Compound & System & Functional & Remark & Bader charge on Ru in the ground state [e] & net Bader charge of the core-ionized ruthenium atom, core-hole charge included [e] \\
\hline
uncovered (0001) face of ruthenium & surface Ru atom (bonded to H and 9 Ru, and to S of the adsorbate; 0.1 Å above the adsorbate-free surface's top heavy atom) beside reacted PhSH (split into C6H5S (on Ru) and H (on Ru)), coverage 0.99 per nm² & r²SCAN on r²SCAN+rVV10 geometries & other products may be lower & 0.11 & -0.19 \\